Computed values

| formula | system | functional | remark | binding energy of the Ru 3d5/2 photoemission line (zero at the Fermi level, calibrated using one measured line) [eV] | Ru 3d5/2 relative binding energy (substrate line set to zero) [eV] |
|---|---|---|---|---|---|
| clean Ru(0001) surface | surface Ru atom (bonded to 9 Ru, and to N of the adsorbate; level with the adsorbate-free surface's top heavy atom) beside intact adsorbed imidazole, adsorbate coverage of 0.99 per nm² | PBEsol ΔSCF on r2SCAN+rVV10 geometries | its lab check passed, but had no case like this | 279.87 | -0.13 |